First-principles data

| Formula | Case | Theory | Remark | Result |
|---|---|---|---|---|
| wurtzite GaN co-doped with Zn (8.33% of cation sites) and Zr (8.33% of cation sites) | (0001) film, -2% biaxial strain, one Ga$_{40}$Zn$_4$Zr$_4$N$_{48}$ SQS, lowest-barrier unconstrained switching path found, 48 f.u. | HSE06 on r2SCAN+rVV10 geometries | not checked against measurements | switching barrier 103.8 meV per formula unit |
| diffusion of the interstitial O along the coincidence interface of Al-terminated θ-CuAl2(001) with N-terminated WC-type TaN(0001) | matched at 3:15 surface cells, rotated by 15°, TaN strained by 0.1% and -3.7% | DFT (PBEsol) | the same calculation in r2SCAN missed its lab check; an idealized interface | migration barrier (along [010]) 2.10 eV; migration barrier (along [-100]) 2.10 eV; migration barrier in the easiest direction minus the bulk's 0.92 eV; migration barrier in the easiest direction minus the bulk's, plus the segregation energy 0.09 eV |
| HfF$_3$ on the mixed hafnium/nitrogen-terminated HfN (100) surface | - | RPBE//rev-vdW-DF2 | the same calculation in rev-vdW-DF2 missed its lab check | adsorption energy (negative if bound) -2.61 eV; formation energy (against Hf(s), HF(g) and H2(g)) -6.01 eV |
| w-aluminum nitride | complex of a Ge-on-Al substitution and the N vacancy, charge +1, spin 1/2, about Cs symmetry, nucleus: Al with 3 N at 1.86 to 1.89 Å, 3.11 Å from the atom with the most spin, mean of 2 alike | r2SCAN on HSE06 geometries | - | quadrupole coupling eQVzz/h of ²⁷Al 12.7 MHz; net spin on the atom (in its Voronoi cell) 0.142 electrons |
| near-interface N vacancy in Al$_2$SiO$_5$/GaN(0001) | 1.5 Å inside GaN from its Ga-polar (0001) interface with Al$_2$SiO$_5$ (interface 1), bonded to 4 Ga | TASK | one site in one model; a charge may be bound only by the small cell; the same calculation in HSE06 missed its lab check | effective correlation energy U (charge -1) 1.88 eV; effective correlation energy U (charge -2) -0.20 eV |
| zero-bias junction of FE Hf$_{0.5}$Zr$_{0.5}$O$_2$(001) (Pca2_1) with Ti-terminated TiN(111) on both sides | 8 cation planes thick, ordered alloy, rock-salt TiN strained to fit the film, abrupt single-domain model, polarization counted from cubic fluorite, with Zr in place of all the outermost cations at its top interface, polarized away from the top interface | LDA on r2SCAN+rVV10 geometries | not checked against measurements; the film became distorted at an interface | out-of-plane electric field in the film (negative if it opposes the polarization) -3.0 MV/cm |
| GaF$_3$(01-12) with an extra GaF$_3$ formula unit | reaction Ga* + 3 F* + Ga(NMe2)3(g) → GaF2(NMe2)(g) + GaF(NMe2)2(g) at the added Ga atom (originally bonded to 6 F), 2.01 nm² surface cell | ωB97M-V//r2SCAN+rVV10 | r2SCAN+rVV10 missed its lab check on which materials etch | overall reaction energy per atom removed 2.32 eV |
| a single Mg adatom at a close-packed step of Cu(100) | - | r2SCAN+rVV10 | this method missed its lab check on barriers | hopping barrier on the upper terrace 0.302 eV; hopping barrier along the step's foot 0.205 eV; barrier for descending the step by a hop, from its upper edge 0.546 eV; Ehrlich-Schwoebel barrier by a hop (descent saddle less terrace saddle) 0.389 eV; barrier for descending the step by exchange, from its upper edge 0.637 eV; Ehrlich-Schwoebel barrier by exchange (descent saddle less terrace saddle) 0.481 eV |